DFT results

formula; space group; case; functional; IP [eV]
CaSiP₂; No. 92; (102) slab, outermost layer P, subsurface 3 Ca (out of Ca₃Si), CaSi (out of Ca₃Si) and P, from the bulk band edges; HSE; 4.99
Ca₃SiN₃F; No. 15; (021) slab, outermost layer half a plane of Ca₂N₂, subsurface Ca, from the bulk band edges; r²SCAN; 3.03
stannite Cu2MnSnSe4; I-42m; (001) surface, ending in half a plane of Cu over 2 Se, pattern: 2 of 2 that end so, from the bulk band edges; r²SCAN; 4.93
AgCu₂PSe₄; No. 121; (001) slab, outermost layer half a plane of Cu, subsurface 2 Se, from the bulk band edges; r²SCAN; 4.81